Calculated properties

Within HSE06, the Cr_Ge defect in Ge (at the measured lattice, charge 0, spin 1, about Td symmetry, nucleus: Ge with 4 Ge at 2.45 Å, 6.21 Å from the atom with the most spin, mean of 12 alike) (remark: may be spin-contaminated; the isotropic part lacks core polarization) is found to have an a_iso(⁷³Ge) of 2.13 MHz and a b(⁷³Ge) (hyperfine tensor with A∥ = a + 2b) of 0.58 MHz.

the gas-phase dissociative electron attachment e⁻ + Ni(OH)(dmap) → Ni(OH)⁻ + dmap (dmap: 1-dimethylamino-2-propoxo) was studied in r2SCAN-D4//ωB97X-D3(BJ) (remark: not checked against measurements; a ground state's spin is unsure), where its thermodynamic threshold (T = 0 K) equals 3.29 eV.

Ba:ZrO2 in the antipolar Pbca phase, 6.25 cation% Ba, with compensating V_O on 3.12% of O sites (ε_xx = ε_yy = 0% referred to the polar phase's (001) plane, this phase's own lowest-energy orientation, one SQS realization, Zr30Ba2O62) was studied in r2SCAN+rVV10, where its effective coordination number of Ba equals 7.3, its average bond distance of Ba to its bonded neighbors equals 2.645 angstrom, its effective coordination number of Zr equals 6.5, its average bond distance of Zr to its bonded neighbors equals 2.143 angstrom, its effective coordination number of O equals 3.2 and its average bond distance of O to its bonded neighbors equals 2.142 angstrom.

Within HSE06 on r2SCAN geometries, a Ga atom (bonded to 5 O; 2.77 Å from the defect) at an O vacancy (charge 0; the missing O was bonded to 3 Ga; nearest metals Ga at 1.5 Å, Ga at 1.6 Å, Ga at 2.8 Å, Ga at 3.1 Å and Ga at 3.7 Å) in amorphous oxide of Ga and Zn in the atomic ratio 5:1 (remark: such values missed their lab check; a learned potential made the glass) is found to have a ⁷¹Ga quadrupolar coupling constant C_Q of -33.4 MHz.